Formula & Symmetry & Case & Method & Remark & Result \\
\hline
divanadium nitride & P$\bar{3}$1m & F interstitial migration & PBEsol on rescaled r2SCAN geometries & not checked against measurements; reaching this path from the most stable site may cost more & migration barrier for diffusion within the (001) plane (without zero-point energy) 0.42 eV; migration barrier for diffusion within the (001) plane (with zero-point energy from r2SCAN) 0.42 eV \\
hafnium diboride & P6/mmm & F interstitial migration & r2SCAN+rVV10 on rescaled r2SCAN geometries & not checked against measurements & migration barrier for diffusion within the (001) plane (without zero-point energy) 1.45 eV; migration barrier for diffusion within the (001) plane (with zero-point energy from r2SCAN) 1.42 eV \\
TiAlN2 & I41/amd & Br migration by the interstitial mechanism, at rest Br takes a site of N and pushes that atom out & r2SCAN meta-GGA & not checked against measurements; the small cell strains the interstitial, raising its energy; the small cell strains the saddle, raising its energy; a lower path may have been missed; by separate channels that join only at a higher energy & migration barrier for diffusion within the (001) plane (without zero-point energy) 4.10 eV; migration barrier for diffusion within the (001) plane (with zero-point energy) 4.09 eV \\
ditantalum nitride & P$\bar{3}$1m & C interstitial migration, at rest C takes a site of N and pushes that atom out & r2SCAN+rVV10 on rescaled r2SCAN geometries & not checked against measurements; the lowest interstitial has a host atom off its site, which may take a high barrier to reach; in the undisturbed crystal it would dissolve less, bind to vacancies more strongly and perhaps move faster; reaching this path from the most stable site may cost more & migration barrier for diffusion within the (001) plane (without zero-point energy) 3.22 eV; migration barrier for diffusion within the (001) plane (with zero-point energy from r2SCAN) 3.18 eV \\
iridium monosilicide & Pnma & Ar interstitial migration, on the way Ar takes a site of Si and pushes that atom out & PBEsol on rescaled r2SCAN geometries & not checked against measurements; the small cell strains the interstitial, raising its energy; the small cell strains the saddle, raising its energy; a lower path may have been missed & migration barrier for diffusion within the (001) plane (without zero-point energy) 2.92 eV; migration barrier for diffusion within the (001) plane (with zero-point energy from r2SCAN) 2.91 eV \\
TiAl3 & I4/mmm & He migration by the interstitial mechanism & PBEsol on rescaled r2SCAN geometries & not checked against measurements & migration barrier for diffusion within the (001) plane (without zero-point energy) 0.76 eV; migration barrier for diffusion within the (001) plane (with zero-point energy from r2SCAN) 0.72 eV \\
AlCTa$_{2}$ & P6$_{3}$/mmc & Cl interstitial migration & PBEsol on rescaled r2SCAN geometries & not checked against measurements & migration barrier for diffusion within the (001) plane (without zero-point energy) 2.17 eV; migration barrier for diffusion within the (001) plane (with zero-point energy from r2SCAN) 2.15 eV \\
niobium diboride & P6/mmm & H interstitial migration & r2SCAN meta-GGA & not checked against measurements; the real crystal is probably full of vacancies, unlike this ideal one & migration barrier for diffusion within the (001) plane (without zero-point energy) 0.38 eV; migration barrier for diffusion within the (001) plane (with zero-point energy) 0.36 eV \\
AlNTi$_{2}$ & P6$_{3}$/mmc & C interstitial migration, at rest C takes a site of N and pushes that atom out & r2SCAN meta-GGA & not checked against measurements; the lowest interstitial has a host atom off its site, which may take a high barrier to reach; in the undisturbed crystal it would dissolve less, bind to vacancies more strongly and perhaps move faster; reaching this path from the most stable site may cost more & migration barrier for diffusion within the (001) plane (without zero-point energy) 1.87 eV; migration barrier for diffusion within the (001) plane (with zero-point energy) 1.82 eV \\
Hf & P63/mmc & Cl migration by the interstitial mechanism & PBEsol on rescaled r2SCAN geometries & not checked against measurements & migration barrier for diffusion within the (001) plane (without zero-point energy) 1.85 eV; migration barrier for diffusion within the (001) plane (with zero-point energy from r2SCAN) 1.82 eV \\